Simulation summary

Ta5Zr2 (space group I4/mmm) by PET-OMAD-S (machine-learned potential) (remark: without LO-TO splitting) → top zone-centre optical mode 163 1/cm
TaNbPt (space group P4/nmm) by GGA-PBEsol (remark: without LO-TO splitting) → top zone-centre optical mode 252 1/cm
Ir2Co7Ni (space group P3m1) by PET-OMat-S (machine-learned potential) (remark: without LO-TO splitting) → top zone-centre optical mode 287 1/cm
KBaBi (space group P-62m) by PET-OMat-S (machine-learned potential) (remark: without LO-TO splitting) → top zone-centre optical mode 139 1/cm
BeHgZn2Te4 (space group R3m) by GGA-PBEsol (remark: without LO-TO splitting) → top zone-centre optical mode 460 1/cm
Sr4ZnCdSi4O2S12 (space group P-4) by MACE-MPA-0 (machine-learned potential) (remark: without LO-TO splitting) → top zone-centre optical mode 862 1/cm
Ni4Al (space group I4/m) by PET-OMat-S (machine-learned potential) (remark: without LO-TO splitting) → top zone-centre optical mode 328 1/cm
PbGe10C3 (space group Imm2) by PET-MAD-S 1.6 (machine-learned potential) (remark: without LO-TO splitting) → top zone-centre optical mode 708 1/cm
Sn2SeO5 (space group P-42_1c) by SevenNet-0 (machine-learned potential) (remark: without LO-TO splitting) → top zone-centre optical mode 788 1/cm
Sc6GeTe3Se2 (space group C2/m) by MACE-MPA-0 (machine-learned potential) (remark: without LO-TO splitting) → top zone-centre optical mode 231 1/cm
WCo7 (space group Fm-3m) by GGA-PBEsol (remark: without LO-TO splitting) → top zone-centre optical mode 290 1/cm
WMo4Ni (space group P3m1) by SevenNet-0 (machine-learned potential) (remark: without LO-TO splitting) → top zone-centre optical mode 220 1/cm
As2S2Se (space group R-3m) by PET-OMat-S+D3(BJ) (machine-learned potential) (remark: without LO-TO splitting) → top zone-centre optical mode 305 1/cm
CSi7 (space group I-42m) by LDA (remark: without LO-TO splitting) → top zone-centre optical mode 707 1/cm
RuNiCo4 (space group C2/m) by GGA-PBEsol (remark: without LO-TO splitting) → top zone-centre optical mode 451 1/cm
KTlO (space group C2/m) by GGA-PBEsol (remark: without LO-TO splitting) → top zone-centre optical mode 355 1/cm